First-principles data

Compound; Symmetry; System; Method; Result
Cd2Co; Fddd; -; DFT (PBEsol); "density 9.194 g/cm³; mean distance to the nearest neighbour 2.625 Å; lattice constant a 5.177 Å; lattice constant b 8.823 Å; lattice constant c 17.95 Å; mean distance from the Cd site to its 4 nearest neighbours 2.678 Å"
VTi2ScO6; R3; R3-type order, 88% pairs of dissimilar atoms; DFT (r2SCAN); "density 4.428 g/cm³; mean distance to the nearest neighbour 1.998 Å; lattice constant a 5.168 Å; lattice constant c 27.98 Å"
ZrNb2MoGe4; R-3m; -; DFT (r2SCAN); "density 7.972 g/cm³; mean distance to the nearest neighbour 2.664 Å; lattice constant a 4.312 Å; lattice constant c 25.75 Å; mean distance from the Ge site to its 6 nearest neighbours 2.719 Å"
InAl2Co5; Cmmm; -; DFT (r2SCAN); "density 7.778 g/cm³; mean distance to the nearest neighbour 2.472 Å; lattice constant a 5.848 Å; lattice constant b 8.278 Å; lattice constant c 4.088 Å; mean distance from the Co site to its 12 nearest neighbours 2.639 Å"
Al2NiRh2Ru3; P4/mmm; -; DFT (PBEsol); "density 9.949 g/cm³; mean distance to the nearest neighbour 2.579 Å; lattice constant a 2.719 Å; lattice constant c 14.03 Å; mean distance from the Rh site to its 12 nearest neighbours 2.686 Å"
GaZnNiRh; F-43m; under biaxial strain of +3.6% in the (110) plane; DFT (r2SCAN); "density 9.421 g/cm³; mean distance to the nearest neighbour 2.498 Å; shortest distance from Zn to its first shell of neighbours 2.505 Å; longest distance from Zn to its first shell of neighbours 2.640 Å; strain normal to the (110) plane -3.597 %"
NiTaTiSi5; P4/mmm; -; DFT (r2SCAN); "density 6.571 g/cm³; mean distance to the nearest neighbour 2.592 Å; lattice constant a 3.665 Å; lattice constant c 8.050 Å; mean distance from the Si site to its 12 nearest neighbours 2.694 Å"
Al4ZrHfO10; Amm2; -; DFT (r2SCAN); "density 5.048 g/cm³; mean distance to the nearest neighbour 1.879 Å; lattice constant a 10.23 Å; lattice constant b 3.633 Å; lattice constant c 9.521 Å; mean distance from the Hf site to its 6 nearest neighbours 2.072 Å"